Calculated properties

Q: What does PW91 give for monoclinic Al1 As3 Ga2 (Cm, #8) (Cm atomic arrangement with 50% mixed pairs) (remark: doubtful: it includes the strain energy of another functional's geometry)?
A: The ΔH_f is -0.4 eV per atom.

Task: estimate the DFT-PBEsol result for trigonal C2 Si1 Ta1 (P3m1, #156).
Answer: ΔH_f 0.0 eV per atom

Q: What does PET-MAD-S 1.6 (machine-learned potential) give for trigonal ordered In0.75Ga0.25N (P3m1, #156)?
A: The ΔH_f is -0.2 eV per atom.

Task: estimate the DFT-PBEsol result for monoclinic C5 Ti6 (C2/m, #12).
Answer: ΔH_f -0.9 eV per atom

Q: What does RPBE give for hexagonal Hf1 Mo2 N3 (P63/mmc, #194) (remark: doubtful: it includes the strain energy of another functional's geometry)?
A: The ΔH_f is -0.5 eV per atom.

Q: What does LAK give for α-MgPd3 (remark: doubtful: it includes the strain energy of another functional's geometry)?
A: The ΔH_f is -0.4 eV per atom.

Task: estimate the revTPSS result for trigonal C6 Ta5 Zr1 (P-3m1, #164) (remark: doubtful: it includes the strain energy of another functional's geometry).
Answer: ΔH_f -0.8 eV per atom

Q: What does DFT-PBE give for hexagonal Cd1 Ge1 Sc1 (P63mc, #186)?
A: The ΔH_f is -0.3 eV per atom.

Q: What does PBE+D3(BJ) give for PbHgSeTe (R3m)?
A: The ΔH_f is -0.1 eV per atom.

Task: estimate the DFT-r2SCAN result for NaCl-type BaS.
Answer: ΔH_f -2.4 eV per atom
In the lab, it shows a formation enthalpy of -111.2 kcal/mol (291 K).

Task: estimate the DFT-PBEsol result for zinc-blende MgSe.
Answer: ΔH_f -1.2 eV per atom
When MgSe (NaCl type (B1), Fm-3m) is measured, the formation enthalpy is -272 kJ/mol (298 K).

Q: What does PBE+D3 give for In4SbAs3 (P-43m)?
A: The ΔH_f is -0.2 eV per atom.

Task: estimate the DFT-PBE result for monoclinic Hf5 N6 Zr1 (P2/m, #10).
Answer: ΔH_f -1.8 eV per atom

Q: What does DFT-PBE give for monoclinic Cd4 Cl1 I1 P6 (C2, #5)?
A: The ΔH_f is -0.3 eV per atom.

Q: What does DFT-r2SCAN give for La3Tl (Pm-3m)?
A: The ΔH_f is -0.3 eV per atom.

Q: What does SCAN give for orthorhombic C1 Ge3 Pb1 Si3 (Pmm2, #25) (remark: doubtful: it includes the strain energy of another functional's geometry)?
A: The ΔH_f is 0.3 eV per atom.

Q: What does DFT-r2SCAN give for orthorhombic B2 N1 Sb1 (Amm2, #38) (remark: doubtful: it includes the strain energy of another functional's geometry)?
A: The ΔH_f is 0.6 eV per atom.

Q: What does rVV10 give for GaBP2 (P-6m2)?
A: The ΔH_f is 0.4 eV per atom.

Task: estimate the DFT-PBEsol result for orthorhombic Al1 As1 B1 Sb1 (Pmm2, #25).
Answer: ΔH_f 0.2 eV per atom

Q: What does DFT-PBE give for tetragonal Al4 Cu1 Ni1 (P4/mmm, #123) (remark: doubtful: it includes the strain energy of another functional's geometry)?
A: The ΔH_f is -0.2 eV per atom.

Task: estimate the DFT-PBEsol result for rhombohedral Hf2 N5 W3 (R-3m, #166).
Answer: ΔH_f -0.8 eV per atom

Task: estimate the DFT-PBEsol result for tetragonal Ba1 Ca1 Hf1 O6 Zr1 (I-4, #82).
Answer: ΔH_f -3.4 eV per atom

Task: estimate the DFT-PBE result for orthorhombic Ge2 Lu3 Ni2 (Pbcm, #57).
Answer: ΔH_f -0.7 eV per atom

Q: What does DFT-r2SCAN give for orthorhombic K5 Rb1 S6 (Amm2, #38) (remark: doubtful: it includes the strain energy of another functional's geometry)?
A: The ΔH_f is -1.1 eV per atom.

Q: What does DFT (LDA) give for trigonal C1 Ge1 Si1 Sn1 (P3m1, #156) (remark: doubtful: it includes the strain energy of another functional's geometry)?
A: The ΔH_f is 0.5 eV per atom.

Task: estimate the SevenNet-l3i5 (machine-learned potential) result for H2CdGeO4 (Pm).
Answer: ΔH_f -1.2 eV per atom

Q: What does PBE+D3(BJ) give for orthorhombic Al1 Ga3 P2 Sb2 (Amm2, #38)?
A: The ΔH_f is -0.2 eV per atom.

Task: estimate the DFT-PBE result for cubic Au1 Cu1 Ga1 Ni1 (F-43m, #216).
Answer: ΔH_f -0.1 eV per atom

Q: What does DFT-r2SCAN give for tetragonal Ag3 Br1 Cl2 (I4/mmm, #139) (remark: doubtful: it includes the strain energy of another functional's geometry)?
A: The ΔH_f is -0.6 eV per atom.

Task: estimate the LAK result for orthorhombic O9 Pb3 Sn1 Ti2 (Cmmm, #65) (remark: doubtful: it includes the strain energy of another functional's geometry).
Answer: ΔH_f -2.3 eV per atom

Task: estimate the PET-MAD-S 1.6 (machine-learned potential) result for tetragonal ordered In0.75Ga0.25Se (I-42m, #121).
Answer: ΔH_f -0.6 eV per atom

Task: estimate the RPBE result for tetragonal Ca1 O2 Os1 Te1 (P4/mmm, #123) (remark: doubtful: it includes the strain energy of another functional's geometry).
Answer: ΔH_f -0.7 eV per atom